{"compound": "Rh2Cu2Zn3", "space_group": "R-3m", "method": "DFT-PBEsol", "elastic modulus C33 [GPa]": 282.1, "elastic modulus C44 [GPa]": 37.97, "νH": 0.372}
{"compound": "hexagonal HfIrIn", "space_group": "P6̄2m", "method": "DFT-PBEsol", "elastic modulus C33 [GPa]": 186.6, "elastic modulus C44 [GPa]": 92.10, "νH": 0.335, "aggregate compressional wave velocity VP [km/s]": 4.175, "polycrystalline shear wave velocity [km/s]": 2.082, "θD^el [K]": 264.8}
{"compound": "tetragonal ZrTi₂Fe₃", "space_group": "P4/mmm", "method": "DFT-PBEsol", "elastic modulus C33 [GPa]": 354.4, "elastic modulus C44 [GPa]": 60.11, "νH": 0.318, "aggregate compressional wave velocity VP [km/s]": 6.409, "polycrystalline shear wave velocity [km/s]": 3.308, "θD^el [K]": 464.8}
{"compound": "hexagonal Nb₄AlC₂P", "space_group": "P6̄m2", "method": "DFT-PBEsol", "elastic modulus C33 [GPa]": 319.0, "elastic modulus C44 [GPa]": 171.8, "νH": 0.236, "aggregate compressional wave velocity VP [km/s]": 7.463, "polycrystalline shear wave velocity [km/s]": 4.387, "θD^el [K]": 602.5}